According to r2SCAN+rVV10, Ac3ZrSb3Te2 [P63/mcm, #193] has a calculated density of 8.07 g/cm³, an energy of cohesion of 4.83 eV per atom and a N(EF) of 0.10 per eV per atom.
According to r2SCAN+rVV10, MgCuSb [F-43m, #216] has a calculated density of 5.39 g/cm³, an energy relative to competing phases of 196 meV per atom and an energy of cohesion of 3.05 eV per atom.
At the rev-vdW-DF2 level, PbI2 [P63/mmc] shows a calculated density of 6.08 g/cm³ and an energy relative to competing phases of 75 meV per atom. Experiment gives PbI2 (2H, P-3m1) a density of 6.16 g/cm³.
At the r2SCAN+rVV10 level, manganese(II) telluride [P63/mmc, #194] shows a calculated density of 6.27 g/cm³ and an energy of cohesion of 3.52 eV per atom. When MnTe (α, NiAs type, P63/mmc) is measured, the density is 6.062 g/cm³ (298 K, X-ray unit cell volume).
At the r2SCAN+rVV10 level, ZrTe2Se [P21/m] shows a calculated density of 6.31 g/cm³, an energy relative to competing phases of 42 meV per atom, an energy of cohesion of 4.39 eV per atom and a N(EF) of 0.14 per eV per atom.
According to r2SCAN+rVV10, ZrHg3Cd5 [P31m, #157] has a calculated density of 10.71 g/cm³, an energy relative to competing phases of 91 meV per atom, an energy of cohesion of 1.65 eV per atom and a N(EF) of 0.46 per eV per atom.
According to optB86b-vdW, Zr2HI6 [Amm2] has a calculated density of 5.09 g/cm³, an energy relative to competing phases of 35 meV per atom and a N(EF) of 0.15 per eV per atom.
At the DFT-PBEsol level, La3MgGa3Si2O14 [P321, #150] shows a calculated density of 5.28 g/cm³.
According to DFT (r2SCAN), MoSI [F-43m, #216] has a calculated density of 5.90 g/cm³, an energy relative to competing phases of -3 meV per atom and an energy of cohesion of 4.01 eV per atom.
According to r2SCAN+rVV10, Li2BaGeS4 [I-42m, #121] has a calculated density of 3.28 g/cm³, an energy relative to competing phases of -24 meV per atom and an energy of cohesion of 4.19 eV per atom. Experiment gives it a density of 3.303 g/cm³ (tetragonal, X-ray density).
At the DFT (r2SCAN) level, BaRu2Ge2 [Fddd, #70] shows a calculated density of 7.46 g/cm³, an energy relative to competing phases of -125 meV per atom, an energy of cohesion of 5.02 eV per atom and a N(EF) of 0.27 per eV per atom.
According to r2SCAN+rVV10, Ag2MgI4 [I-42m, #121] has a calculated density of 4.88 g/cm³, an energy relative to competing phases of 40 meV per atom and an energy of cohesion of 2.63 eV per atom.
At the DFT (r2SCAN) level, SrTaN2 [R-3m, #166] shows a calculated density of 9.35 g/cm³, an energy relative to competing phases of 144 meV per atom, an energy of cohesion of 6.05 eV per atom and a N(EF) of 0.34 per eV per atom.
According to r2SCAN+rVV10, SmInSe2 [R-3m, #166] has a calculated density of 6.02 g/cm³.
At the DFT (r2SCAN) level, LaB2N3 [P63/mcm, #193] shows a calculated density of 4.85 g/cm³, an energy relative to competing phases of 39 meV per atom and an energy of cohesion of 6.58 eV per atom.
According to optB86b-vdW, Ba4Sb5I2 [I4/mmm, #139] has a calculated density of 5.77 g/cm³ and a N(EF) of 0.607 per eV per atom.
At the r2SCAN+rVV10 level, Tl2ZnBr4 [Pnma] shows a calculated density of 5.84 g/cm³, an energy relative to competing phases of 11 meV per atom and an energy of cohesion of 2.73 eV per atom.
According to r2SCAN+rVV10, ThSb2O2(BO3)2 [R-3m, #166] has a calculated density of 6.74 g/cm³ and an energy of cohesion of 6.04 eV per atom.
At the DFT (r2SCAN) level, Tl2Ge4O9 [P63/m, #176] shows a calculated density of 6.64 g/cm³, an energy relative to competing phases of 18 meV per atom and an energy of cohesion of 4.63 eV per atom.
According to rev-vdW-DF2, TiSF [Pmmn, #59] has a calculated density of 3.40 g/cm³, an energy relative to competing phases of 107 meV per atom and a N(EF) of 0.41 per eV per atom.
According to DFT (r2SCAN), Ti2Ta2CuGe [F222] has a calculated density of 10.26 g/cm³, an energy of cohesion of 5.80 eV per atom and a N(EF) of 0.987 per eV per atom.
According to DFT (r2SCAN), Ba2GaSi3 [P3m1, #156] has a calculated density of 4.56 g/cm³, an energy relative to competing phases of 17 meV per atom, an energy of cohesion of 3.97 eV per atom and a N(EF) of 0.30 per eV per atom.
At the DFT (r2SCAN) level, SrLaFe2N3 [C2, #5] shows a calculated density of 5.40 g/cm³, an energy relative to competing phases of -12 meV per atom and an energy of cohesion of 5.06 eV per atom.
At the DFT (r2SCAN) level, disodium oxide [P42/mnm, #136] shows a calculated density of 2.10 g/cm³, an energy relative to competing phases of 64 meV per atom and an energy of cohesion of 2.96 eV per atom. In experiments on Na2O (Fm-3m), the density is 2.395 g/cm³ and the cohesive energy is 210 kcal/mol (298 K).